Simulation summary

## ordered Mg0.5Hg0.5Se0.75S0.25 [Fmm2, no. 42]
GGA-PBEsol results
mass per unit volume: 5.618 g/cm^3
mean NN distance: 2.525 Å
lattice parameter a: 8.513 Å
unit-cell edge length b: 8.515 Å
length of lattice vector c: 11.72 Å
average distance from S to its 4 nearest neighbors: 2.508 Å

## Ge2BiSbTe5 [Cm]
GGA-PBEsol results
mass per unit volume: 6.746 g/cm^3
mean NN distance: 2.861 Å
lattice parameter a: 13.42 Å
unit-cell edge length b: 6.047 Å
length of lattice vector c: 9.500 Å
angle between the a and c axes of the conventional cell: 134.7 degrees

## ordered CsAuI2.5Br0.5 [Fmm2, no. 42]
GGA-PBE results
mass per unit volume: 5.222 g/cm^3
mean NN distance: 2.955 Å
lattice parameter a: 11.86 Å
unit-cell edge length b: 12.48 Å
length of lattice vector c: 11.81 Å
average Br nearest-neighbor distance: 2.540 Å

## CdInGaS4 [Ama2, no. 40]
r²SCAN results
mass per unit volume: 4.065 g/cm^3
mean NN distance: 2.333 Å
lattice parameter a: 8.182 Å
unit-cell edge length b: 8.173 Å
length of lattice vector c: 10.39 Å
average distance from In to its 4 nearest neighbors: 2.500 Å
experiment: CdInGaS4 (trigonal): density = 4.455 g/cm³ (calculated from X-ray cell)

## TiBiScRuO6 [R3]
GGA-PBEsol results
mass per unit volume: 6.905 g/cm^3
mean NN distance: 1.996 Å
lattice parameter a: 5.230 Å
length of lattice vector c: 15.19 Å
average distance from Sc to its 6 nearest neighbors: 2.102 Å
average distance from Ru to its 6 nearest neighbors: 2.125 Å

## magnesium aluminate spinel
GGA-PBEsol results
mass per unit volume: 3.518 g/cm^3
mean NN distance: 1.932 Å
lattice parameter a: 8.129 Å
average distance from Mg to its 4 nearest neighbors: 1.949 Å
experiment: density = 3.583 g/cm³ (spinel, 299 K, X-ray diffraction), a = 8.08 Å

## Mg4SnSi3N8 [P3m1]
GGA-PBE results
mass per unit volume: 3.614 g/cm^3
mean NN distance: 1.838 Å
lattice parameter a: 6.385 Å
length of lattice vector c: 5.365 Å
average Si nearest-neighbor distance: 1.656 Å
average Sn nearest-neighbor distance: 1.992 Å

## CsRb3IrCuC4 [P3m1, no. 156]
GGA-PBEsol results
mass per unit volume: 4.404 g/cm^3
mean NN distance: 2.170 Å
lattice parameter a: 5.463 Å
length of lattice vector c: 10.11 Å
average distance from Rb to its 12 nearest neighbors: 3.521 Å
average distance from Cs to its 12 nearest neighbors: 3.505 Å

## LuScAu2Sn2 [P-4m2, no. 115]
GGA-PBE results
mass per unit volume: 9.890 g/cm^3
mean NN distance: 2.844 Å
average distance from Sc to its 4 nearest neighbors: 2.826 Å
average distance from Lu to its 4 nearest neighbors: 2.879 Å

## TiV3Co8Sn4 [Pm-3m, no. 221]
GGA-PBEsol results
mass per unit volume: 9.032 g/cm^3
mean NN distance: 2.572 Å
lattice parameter a: 5.952 Å
average distance from V to its 8 nearest neighbors: 2.574 Å
average distance from Ti to its 8 nearest neighbors: 2.588 Å

## Cs3Cu2AuZr3N6 [C222]
GGA-PBEsol results
mass per unit volume: 6.002 g/cm^3
mean NN distance: 2.290 Å
lattice parameter a: 5.419 Å
unit-cell edge length b: 16.23 Å
length of lattice vector c: 6.795 Å
average distance from Cu to its 4 nearest neighbors: 2.090 Å

## MgZn2As2P4 [P-42m, no. 111]
r²SCAN results
mass per unit volume: 3.766 g/cm^3
mean NN distance: 2.472 Å
lattice parameter a: 5.711 Å
length of lattice vector c: 5.796 Å
average distance from Mg to its 4 nearest neighbors: 2.566 Å
average distance from Zn to its 4 nearest neighbors: 2.452 Å

## Zn2InGaAl2O8 [C2/m]
GGA-PBEsol results
mass per unit volume: 5.628 g/cm^3
mean NN distance: 1.955 Å
lattice parameter a: 10.18 Å
unit-cell edge length b: 5.826 Å
length of lattice vector c: 5.993 Å
angle between the a and c axes of the conventional cell: 124.3 degrees

## ordered Ta0.5Nb1.5Mo [P-3m1, no. 164]
GGA-PBEsol results
mass per unit volume: 10.84 g/cm^3
mean NN distance: 2.752 Å
lattice parameter a: 4.566 Å
length of lattice vector c: 5.529 Å
average distance from Ta to its 8 nearest neighbors: 2.794 Å
average distance from Mo to its 8 nearest neighbors: 2.781 Å

## ordered In0.8Ga0.2As [Imm2, no. 44]
GGA-PBEsol results
mass per unit volume: 5.541 g/cm^3
mean NN distance: 2.564 Å
lattice parameter a: 4.252 Å
unit-cell edge length b: 21.25 Å
length of lattice vector c: 5.995 Å
average distance from As to its 4 nearest neighbors: 2.602 Å

## Y4Pt4SnGe3 [P-43m]
r²SCAN results
mass per unit volume: 9.030 g/cm^3
mean NN distance: 2.791 Å
lattice parameter a: 6.470 Å
average distance from Sn to its 4 nearest neighbors: 2.832 Å
average distance from Ge to its 4 nearest neighbors: 2.792 Å

## Nb2W2S5TeSe2 [Pm]
r2SCAN+D3(BJ) results
mass per unit volume: 6.779 g/cm^3
mean NN distance: 2.477 Å
lattice parameter a: 5.730 Å
unit-cell edge length b: 3.257 Å
length of lattice vector c: 13.12 Å
angle between the a and c axes of the conventional cell: 90.55 degrees

## Zr4PtPd3Si2Ge2 [Pm, no. 6]
GGA-PBE results
mass per unit volume: 8.807 g/cm^3
mean NN distance: 2.610 Å
lattice parameter a: 6.704 Å
unit-cell edge length b: 3.948 Å
length of lattice vector c: 7.699 Å
angle between the a and c axes of the conventional cell: 90.14 degrees

## HfZr2W3N6 [P-6, no. 174]
GGA-PBEsol results
mass per unit volume: 11.91 g/cm^3
mean NN distance: 2.058 Å
lattice parameter a: 5.240 Å
length of lattice vector c: 5.841 Å
average distance from Hf to its 6 nearest neighbors: 2.233 Å
average distance from Zr to its 6 nearest neighbors: 2.196 Å

## ordered Sc0.5Al0.5HfZrN [P3m1, no. 156]
GGA-PBEsol results
mass per unit volume: 7.968 g/cm^3
mean NN distance: 2.447 Å
lattice parameter a: 3.215 Å
length of lattice vector c: 14.89 Å
average distance from Hf to its 3 nearest neighbors: 2.230 Å
average distance from Zr to its 3 nearest neighbors: 2.256 Å

## Cu2Ag3Al [P2/m, no. 10]
GGA-PBE results
mass per unit volume: 8.592 g/cm^3
mean NN distance: 2.715 Å
lattice parameter a: 4.553 Å
unit-cell edge length b: 3.016 Å
length of lattice vector c: 6.814 Å
angle between the a and c axes of the conventional cell: 99.41 degrees

## Ge2BiSb3Se8 [Cm]
GGA-PBEsol results
mass per unit volume: 5.985 g/cm^3
mean NN distance: 2.625 Å
lattice parameter a: 12.59 Å
unit-cell edge length b: 5.680 Å
length of lattice vector c: 11.47 Å
angle between the a and c axes of the conventional cell: 114.0 degrees

## CuAu3Ag2Sn2 [Pn-3m, no. 224]
r²SCAN results
mass per unit volume: 12.43 g/cm^3
mean NN distance: 2.886 Å
lattice parameter a: 6.665 Å
average distance from Cu to its 8 nearest neighbors: 2.886 Å
average distance from Au to its 8 nearest neighbors: 2.886 Å

## ordered Hf0.125Zr0.125Ti0.75O2 [Pmmm, no. 47]
r²SCAN results
mass per unit volume: 5.116 g/cm^3
mean NN distance: 1.965 Å
lattice parameter a: 6.069 Å
unit-cell edge length b: 6.564 Å
length of lattice vector c: 6.622 Å
average distance from Hf to its 6 nearest neighbors: 2.059 Å